Simulation summary

formula & system & functional & remark & result \\
\hline
clean monoclinic HfO2(-111) slab & Al atom (bonded to O and 2 C, and to O of the surface) of intact adsorbed AlMe2(OiPr), adsorbed at a surface density of 0.76 × 10¹⁴ per cm² & HSE06 ΔSCF on r²SCAN+rVV10 geometries & not checked against measurements & Al 2p3/2 CLS (ref. Al bonded to O and 2 C in gas-phase DMAI) -1.21 eV \\
F-covered AlN(0001) (3 F per 4 topmost Al) & surface Al atom (bonded to F and 3 N; 1.7 Å below the adsorbate-free surface's top heavy atom; one of 2 alike) beside intact adsorbed WF6, adsorbed at a surface density of 1.00 × 10¹⁴ per cm² & r²SCAN ΔSCF on r²SCAN+rVV10 geometries & its lab check passed, but had no case like this; the slab has an unscreened polarization field; the slab's own field lowers the top's lines by roughly 0.55 eV against the substrate's; a bond of the surface opens & Al 2p3/2 binding energy shift relative to the substrate peak -0.34 eV; initial-state contribution to the Al 2p3/2 core-level shift relative to the substrate peak -0.77 eV \\
amorphous Al2O3 surface with F at an areal density of 7.2 atoms/nm² & surface Al atom (bonded to F and 4 O, and to I of the adsorbate; 1.9 Å below the adsorbate-free surface's top heavy atom) beside intact adsorbed SiH2I2, adsorbed at a surface density of 0.90 × 10¹⁴ per cm² & r²SCAN ΔSCF on r²SCAN+rVV10 geometries & its lab check passed, but had no case like this; one small patch, and a learned potential made the glass; the surface is metastable, as it has a lower form & Al 2p3/2 binding energy shift relative to the substrate peak 0.60 eV; initial-state contribution to the Al 2p3/2 core-level shift relative to the substrate peak 0.70 eV; final-state contribution to the Al 2p3/2 core-level shift relative to the substrate peak -0.10 eV \\